beta-gallium monosulfide (space group P63/mmc)
functional: r2SCAN0
calculated direct band gap: 3.764 eV
experiment: smallest direct gap 3.1 eV (hexagonal layered)

C26H16O2 (space group P2/c)
functional: SCC-DFTB+LJ (tight binding)
calculated direct band gap: 2.977 eV

monoclinic yttrium sesquioxide (space group C2/m), +1.5% biaxial strain in the (010) plane
functional: GW (G₀W₀@HSE06)
calculated direct band gap: 6.285 eV
experiment: unstrained Y2O3 (Ia-3): band gap 5.7 eV

PS (space group P-3m1)
functional: HSE06+D3(BJ)
calculated direct band gap: 0.657 eV

NaLi2AcP2 (space group P-3m1)
functional: PBEsol
calculated direct band gap: 1.115 eV

Ba2OsN2 (space group I4/mmm)
functional: HSE06
calculated direct band gap: 1.039 eV

Cd6MgTe7 (space group R3m), on the lattice of MgZn6Te7
functional: B1WC
calculated direct band gap: 2.226 eV

C10H10Cl2ZnN6O2 (space group P-1)
functional: GW (G₀W₀@PBE)
calculated direct band gap: 5.216 eV

ordered In0.125Al0.875As0.875Sb0.125 (space group Cm)
functional: GW (G₀W₀@r2SCAN)
calculated direct band gap: 1.928 eV

CdPb2S2Se (space group Imm2), +0.75% shear strain between [001] and [100]
functional: evGW0@r2SCAN
calculated direct band gap: 1.655 eV

C14H12O8S4 (space group P-1)
functional: GW (G₀W₀@r2SCAN)
calculated direct band gap: 2.925 eV

LaRbS2 (space group R-3m)
functional: HSE06
calculated direct band gap: 3.762 eV
hole effective mass (harmonic mean over directions): 0.731 m_e

LuCaNaH6 (space group P-6), +0.8% biaxial strain in the (11-20) plane
functional: r2SCAN+rVV10
calculated direct band gap: 4.064 eV

TaLaMg2O6 (space group R-3), at 5 GPa
functional: HSE06
calculated direct band gap: 5.978 eV
median energy of optical transitions: 10.44 eV

ordered CoPTe0.625Se0.375 (space group P1)
functional: PBEsol
calculated direct band gap: 0.474 eV

B6NP5 (space group Pmm2), +3% biaxial strain in the (001) plane, other dimensions held
functional: TASK
calculated direct band gap: 1.224 eV